Simulation summary

crystal; space group; theory; remark; result
monoclinic AuTeSe4; #12; r2SCAN+rVV10; elastically unstable; C46 9.5 GPa
monoclinic Ba8AuGa2; #12; r2SCAN; -; "C44 11.2 GPa; C55 6.1 GPa; C66 12.5 GPa; C15 -2.8 GPa; C25 0.0 GPa; C35 -2.8 GPa"
tetragonal dinickel nitride; #123; r2SCAN; -; "C11 339 GPa; C12 186 GPa; C13 157 GPa; C33 604 GPa; C44 52.8 GPa; C66 106 GPa"
CaAg8Zn4; I4/mmm; r2SCAN; -; "C11 147 GPa; C12 62.4 GPa; C13 66.5 GPa; C33 134 GPa; C44 19.4 GPa; C66 24.9 GPa"
tetragonal Nb5Mo4; #139; r2SCAN; -; "C11 363 GPa; C12 142 GPa; C13 139 GPa; C33 389 GPa; C44 62.8 GPa; C66 61.1 GPa"
monoclinic HfCrSb4; #8; r2SCAN; -; "C11 142 GPa; C12 58.3 GPa; C13 35.7 GPa; C22 78.1 GPa; C23 40.5 GPa; C33 89.5 GPa"
Mn2TiS4; Cm; r2SCAN; -; C46 0.6 GPa
tetragonal BaMg8Ag4; #139; r2SCAN; -; "C11 89.8 GPa; C12 25.1 GPa; C13 26.8 GPa; C33 95.7 GPa; C44 7.0 GPa; C66 14.4 GPa"